Simulation summary

Ag(111) (clean), band of the symmetric C-H stretch of CH3 bonded to N (2 modes per cell) at the reacting site after the step SiMe3(NMe2) → SiMe3* + NMe2*, 1.2 nm² per periodic cell by rev-vdW-DF2 (remark: such values missed their lab check in r2SCAN+rVV10; the product may have lower forms) → harmonic freq. (intensity-weighted avg.) 2835 cm-1
otherwise clean GaP(001)-2×4 with mixed dimers, reaction C2H5* → C2H5(g) (desorption of a radical) at a surface Ga atom, a neighbouring P bears nothing, 2.36 nm² cell by r2SCAN+rVV10 (remark: not checked against measurements) → desorption reaction energy 1.18 eV